DFT results

rVV10 run on LiH2I (Pmmn) finished: electron effective mass = 0.73 m_e
revTPSS run on TlGeSbCl₆ (P312) finished: electron effective mass = 0.57 m_e
r2SCAN run on CoPtBr₆ (R3̄) (remark: doubtful) finished: electron effective mass = 0.77 m_e
HSE06 run on Y2S2Te (P-3m1) finished: electron effective mass = 0.58 m_e